Calculated properties

r²SCAN+rVV10 predicts that a neutral Se vacancy in Hg2ZnSe3 (Cc) (Se-rich) has a ΔEf of 1.6 eV.
DFT (r2SCAN) predicts that a neutral O monovacancy in B3 In2 O9 Sc1 (C2/c) (O-rich) has a ΔEf of 5.9 eV.
r²SCAN+rVV10 gives a neutral W vacancy in NaWS3 (P-1) (W-rich) a ΔEf of 3.4 eV.
DFT (r2SCAN) gives a neutral Zn monovacancy in Au2 Hf4 Zn1 (Cmmm) (Zn-rich) a ΔEf of 1.7 eV.
DFT (r2SCAN) gives a neutral Ge monovacancy in C1 Cr2 Ge1 (Pmmn) (Ge-rich) a ΔEf of 0.2 eV.
DFT (r2SCAN) gives a neutral Se monovacancy in As4 Mg11 Se5 (C2/m) (Se-rich) a ΔEf of 4.3 eV.
DFT (r2SCAN) gives a neutral Nd monovacancy in Co1 Nd1 Os1 Si2 (I-4m2) (Nd-rich) a ΔEf of 4.8 eV.
r²SCAN+rVV10 predicts that a neutral O monovacancy in Be4 O7 Sn1 Sr1 (F-43m) (O-rich) has a ΔEf of 5.9 eV.
DFT (r2SCAN) gives a neutral O monovacancy in Ca1 Nb1 O3 (Pnma) (O-rich) a ΔEf of 5.9 eV.
r²SCAN+rVV10 predicts that a neutral Se monovacancy in Ba1 La2 Se5 Zn1 (I4/mcm) (Se-rich) has a ΔEf of 3.0 eV.
DFT (PBEsol) predicts that a neutral Ni vacancy in Ni9Al6Si10 (Imm2) (Ni-rich) has a ΔEf of 0.4 eV.
hybrid DFT (HSE06) predicts that a neutral O monovacancy in Bi1 Li6 O8 Ta1 (P2) (O-rich) has a ΔEf of 1.4 eV.
DFT (r2SCAN) predicts that a neutral Ag monovacancy in Ag1 Cu1 Rb1 S4 V1 (Ama2) (Ag-rich) has a ΔEf of 0.9 eV.
DFT (r2SCAN) predicts that a neutral N monovacancy in Hf2 Li6 Mg1 N8 Zr2 (R-3m) (N-rich) has a ΔEf of 4.3 eV.
r²SCAN+rVV10 gives a neutral S monovacancy in Cs1 Mo1 S2 Se2 Ta1 (Pmm2) (S-rich) a ΔEf of 3.4 eV.
r²SCAN+rVV10 gives a neutral Se monovacancy in Mo1 Se6 W2 (P6_3/mcm) (Se-rich) a ΔEf of 3.0 eV.
DFT (r2SCAN) predicts that a neutral Ga vacancy in Gd3Ga5O12 (Ia-3d) (Ga-rich) has a ΔEf of 8.8 eV.
DFT (r2SCAN) gives a neutral Gd monovacancy in Gd4 O23 Y12 (P1) (Gd-rich) a ΔEf of 4.2 eV.
DFT (r2SCAN) gives a neutral S vacancy in K2Li2BaNiAs2S2 (Pmma) (S-rich) a ΔEf of 5.0 eV.
DFT (r2SCAN) gives a neutral N monovacancy in Be1 N1 Na1 (Cmce) (N-rich) a ΔEf of 4.1 eV.
DFT (r2SCAN) gives a neutral Fe vacancy in LiFe3Rh4 (Im-3m) (Fe-rich) a ΔEf of 2.9 eV.
r²SCAN+U gives a neutral O vacancy in Cs9K3Mn2W4O24 (P1) (O-rich) a ΔEf of 1.7 eV.
DFT (r2SCAN) gives a neutral O monovacancy in Bi1 Ir3 O11 Pb2 (Pn-3) (O-rich) a ΔEf of 0.2 eV.
r²SCAN+rVV10 predicts that a neutral B monovacancy in B1 Be2 F2 H4 N1 O3 (R3) (B-rich) has a ΔEf of 11.2 eV.